harmonic transition-state theory on r2SCAN+rVV10//rev-vdW-DF2 run on elementary step CH3CH2CH2CH2* + * → CH3CH2CH2CH* + H* on Rh(211) (remark: the same calculation in rev-vdW-DF2 missed its lab check on barriers; the slab's lower magnetic state isn't used) finished: 200 °C forward rate constant, log10(k/s⁻¹) = 10.5, 300 °C forward rate constant, log10(k/s⁻¹) = 11.0, 400 °C forward rate constant, log10(k/s⁻¹) = 11.3, log10(k_rev/s⁻¹) at 300 °C, per site at unit coverages = 8.0
harmonic transition-state theory on RPBE//rev-vdW-DF2 run on Al(C2H5)F* decomposition to AlF* + C2H5* on an Al-terminated γ-TiAl(110) slab finished: 200 °C forward rate constant, log10(k/s⁻¹) = 7.2, 300 °C forward rate constant, log10(k/s⁻¹) = 8.2, 400 °C forward rate constant, log10(k/s⁻¹) = 8.9, log10(k_rev/s⁻¹) at 300 °C, per site at unit coverages = 11.4
harmonic transition-state theory on r2SCAN+rVV10//rev-vdW-DF2 run on elementary step CCHCHCHCC* + * → CCCHCHCC* + H* on Mo(321) (remark: the same calculation in rev-vdW-DF2 missed its lab check on barriers) finished: 200 °C forward rate constant, log10(k/s⁻¹) = 4.2, 300 °C forward rate constant, log10(k/s⁻¹) = 5.8, 400 °C forward rate constant, log10(k/s⁻¹) = 7.0, log10(k_rev/s⁻¹) at 300 °C, per site at unit coverages = 1.8
harmonic transition-state theory on r2SCAN+rVV10//rev-vdW-DF2 run on reaction RuO(PhEt)* → RuO* + PhEt* on Ru(10-11), PhEt: ethylbenzene (remark: the same calculation in rev-vdW-DF2 missed its lab check on barriers) finished: 200 °C forward rate constant, log10(k/s⁻¹) = 9.2, 300 °C forward rate constant, log10(k/s⁻¹) = 9.9, 400 °C forward rate constant, log10(k/s⁻¹) = 10.3, log10(k_rev/s⁻¹) at 300 °C, per site at unit coverages = 7.3
harmonic transition-state theory on r2SCAN+rVV10//rev-vdW-DF2 run on the reaction TaBr5* + H* → TaBr4* + HBr* on Si-terminated TaSi2(10-12) (remark: the same calculation in rev-vdW-DF2 missed its lab check on barriers; the barrier may be far too high, as the path may not begin at the reactant's lowest pose) finished: lg(kf/s⁻¹) at 200 °C, site-normalised, unit coverages = -0.6, lg(kf/s⁻¹) at 300 °C, site-normalised, unit coverages = 1.9, lg(kf/s⁻¹) at 400 °C, site-normalised, unit coverages = 3.6, log10(k_rev/s⁻¹) at 300 °C, per site at unit coverages = 7.0
harmonic transition-state theory on RPBE//rev-vdW-DF2 run on elementary step CH3NH* + * → CH3N* + H* on Ni(111) finished: 200 °C forward rate constant, log10(k/s⁻¹) = 7.8, 300 °C forward rate constant, log10(k/s⁻¹) = 8.9, 400 °C forward rate constant, log10(k/s⁻¹) = 9.6, log10(k_rev/s⁻¹) at 300 °C, per site at unit coverages = 4.0
harmonic transition-state theory on optB88-vdW//rev-vdW-DF2 run on the reaction Mo(NH2)Cl* → Mo(NH)Cl* + H* on Mo/N-terminated β-Mo2N(001) (remark: the same calculation in rev-vdW-DF2 missed its lab check on barriers; the program warned about an electronic state) finished: 200 °C forward rate constant, log10(k/s⁻¹) = 2.0, 300 °C forward rate constant, log10(k/s⁻¹) = 4.0, 400 °C forward rate constant, log10(k/s⁻¹) = 5.4
harmonic transition-state theory on rev-vdW-DF2 run on reaction Al(Me-amd)(CH3)* → Al(CH3)* + Me-amd* on Al-terminated θ-CuAl2(001), Me-amd: N,N'-dimethylacetamidinate (remark: this method missed its lab check on barriers) finished: 200 °C forward rate constant, log10(k/s⁻¹) = 7.9, 300 °C forward rate constant, log10(k/s⁻¹) = 9.0, 400 °C forward rate constant, log10(k/s⁻¹) = 9.8, log10(k_rev/s⁻¹) at 300 °C, per site at unit coverages = 9.4
harmonic transition-state theory on r2SCAN+rVV10//rev-vdW-DF2 run on the reaction IrCp(CO)2* → Ir(cyclo[CCHCHCHCH])(CO)2* + H* on Si-terminated IrSi(011) (axes b < a < c) (remark: the same calculation in rev-vdW-DF2 missed its lab check on barriers) finished: 200 °C forward rate constant, log10(k/s⁻¹) = 4.3, 300 °C forward rate constant, log10(k/s⁻¹) = 6.0, 400 °C forward rate constant, log10(k/s⁻¹) = 7.2, log10(k_rev/s⁻¹) at 300 °C, per site at unit coverages = -0.5, log10 of the reactive sticking probability at 300 °C = 0.0
harmonic transition-state theory on r2SCAN+rVV10//rev-vdW-DF2 run on RuCl2(CO)(a) → RuCl(CO)(a) + Cl(a) on the (110) face of CsCl-prototype RuSi terminated by both Ru and Si (remark: the same calculation in rev-vdW-DF2 missed its lab check on barriers; the saddle has no imaginary mode on a rigid slab) finished: 200 °C forward rate constant, log10(k/s⁻¹) = 10.5, 300 °C forward rate constant, log10(k/s⁻¹) = 11.0, 400 °C forward rate constant, log10(k/s⁻¹) = 11.3, log10(k_rev/s⁻¹) at 300 °C, per site at unit coverages = 11.3
harmonic transition-state theory on RPBE//rev-vdW-DF2 run on splitting of surface-bound HCl into adsorbed chlorine and hydrogen atoms on Si-terminated tetragonal MoSi2(112) finished: 200 °C forward rate constant, log10(k/s⁻¹) = 9.5, 300 °C forward rate constant, log10(k/s⁻¹) = 9.9, 400 °C forward rate constant, log10(k/s⁻¹) = 10.2, log10(k_rev/s⁻¹) at 300 °C, per site at unit coverages = -4.0, log10 of the reactive sticking probability at 300 °C = -4.5
harmonic transition-state theory on rev-vdW-DF2 run on the reaction CH2C(CH2)O* → CH2C(CH)O* + H* on Ir(111) (remark: this method missed its lab check on barriers) finished: 200 °C forward rate constant, log10(k/s⁻¹) = 3.6, 300 °C forward rate constant, log10(k/s⁻¹) = 5.4, 400 °C forward rate constant, log10(k/s⁻¹) = 6.7, log10(k_rev/s⁻¹) at 300 °C, per site at unit coverages = 8.1
harmonic transition-state theory on RPBE//rev-vdW-DF2 run on elementary reaction Co(CH3N(CH2)CH2CH2N(CH3)CH3)Cl2* → CoCl2* + CH3N(CH2)CH2CH2N(CH3)CH3* on the Si termination of CoSi2(111) (remark: the saddle has no imaginary mode on a rigid slab; the saddle is mainly another motion than the bond's breaking) finished: 200 °C forward rate constant, log10(k/s⁻¹) = 12.4, 300 °C forward rate constant, log10(k/s⁻¹) = 12.5, 400 °C forward rate constant, log10(k/s⁻¹) = 12.6, log10(k_rev/s⁻¹) at 300 °C, per site at unit coverages = 8.1
harmonic transition-state theory on rev-vdW-DF2 run on ligand dissociation Al(CH3CH(CH2)CH3)2F(ad) → Al(CH3CH(CH2)CH3)F(ad) + CH3CH(CH2)CH3(ad) on Al3Ta(110) (Al-terminated) (remark: this method missed its lab check on barriers) finished: 200 °C forward rate constant, log10(k/s⁻¹) = 7.8, 300 °C forward rate constant, log10(k/s⁻¹) = 8.9, 400 °C forward rate constant, log10(k/s⁻¹) = 9.6, log10(k_rev/s⁻¹) at 300 °C, per site at unit coverages = 10.0, log10 of the reactive sticking probability at 300 °C = 0.0
harmonic transition-state theory on r2SCAN+rVV10//rev-vdW-DF2 run on reaction cyclo[CH(SiH3)CHCHCHCH]* → cyclo[CH(SiH2)CHCHCHCH]* + H* on Si-terminated C49-TiSi2(021) (axes a < c < b) (remark: the same calculation in rev-vdW-DF2 missed its lab check on barriers) finished: 200 °C forward rate constant, log10(k/s⁻¹) = 8.1, 300 °C forward rate constant, log10(k/s⁻¹) = 9.1, 400 °C forward rate constant, log10(k/s⁻¹) = 9.9, log10(k_rev/s⁻¹) at 300 °C, per site at unit coverages = 7.8, log10 of the reactive sticking probability at 300 °C = 0.0
harmonic transition-state theory on RPBE//rev-vdW-DF2 run on reaction Ti(N(CH3)2)4* + H* → Ti(N(CH3)2)3* + HN(CH3)2* on Al-terminated Al3Ti(110) (remark: only an estimate, as no saddle converged) finished: lg(kf/s⁻¹) at 200 °C, site-normalised, unit coverages = 6.9, lg(kf/s⁻¹) at 300 °C, site-normalised, unit coverages = 8.2, lg(kf/s⁻¹) at 400 °C, site-normalised, unit coverages = 9.0, log10(k_rev/s⁻¹) at 300 °C, per site at unit coverages = -5.8
harmonic transition-state theory on r2SCAN+rVV10//rev-vdW-DF2 run on loss of one Cl atom from adsorbed SiCl2N(CH3)2 to the Ni/Si-terminated NiSi(111) surface, leaving SiClN(CH3)2* and Cl* (remark: the same calculation in rev-vdW-DF2 missed its lab check on barriers) finished: 200 °C forward rate constant, log10(k/s⁻¹) = 3.3, 300 °C forward rate constant, log10(k/s⁻¹) = 4.9, 400 °C forward rate constant, log10(k/s⁻¹) = 6.0
harmonic transition-state theory on optB88-vdW//rev-vdW-DF2 run on elementary step AlH(CH3)2Cl* + RhCl2* → AlH(CH3)Cl* + Rh(CH3)Cl2* on Al/Rh-terminated RhAl(110) (remark: the same calculation in rev-vdW-DF2 missed its lab check on barriers; a bond is so stretched that an adsorbate may be little more than its pieces; the barrier may be far too high, as the path may not begin at the reactant's lowest pose) finished: lg(kf/s⁻¹) at 200 °C, site-normalised, unit coverages = 1.1, lg(kf/s⁻¹) at 300 °C, site-normalised, unit coverages = 3.2, lg(kf/s⁻¹) at 400 °C, site-normalised, unit coverages = 4.6